DFT results

[DD-PBE0 on HSE06 geometries] m-hafnia, In_Hf-Va_O complex, charge +2, spin 1/2, on the O site with 3 Hf at a mean 2.08 Å, about C1 symmetry, nucleus: O with 2 Hf at 2.19 to 2.27 Å, 1 In at 2.20 Å and 1 O at 2.50 Å, with the most spin: isotropic hyperfine interaction with the oxygen-17 nucleus = -46.8 MHz, ¹⁷O dipolar hyperfine coupling T (A∥ = a_iso + 2T) = -115 MHz, nuclear quadrupole coupling constant of ¹⁷O = -12.6 MHz, site spin magnetisation (Voronoi-cell integration) = 0.759 electrons
[DD-PBE0 on HSE06 geometries] α-quartz silicon dioxide, Y_Si, charge +1, spin 1, about C1 symmetry, nucleus: O with 2 Si at 1.61 Å, 5.17 Å from the atom with the most spin (remark: a lower, rearranged state exists): isotropic hyperfine interaction with the oxygen-17 nucleus = -3.18 MHz, ¹⁷O dipolar hyperfine coupling T (A∥ = a_iso + 2T) = -6.50 MHz, nuclear quadrupole coupling constant of ¹⁷O = -5.15 MHz, site spin magnetisation (Voronoi-cell integration) = 0.065 electrons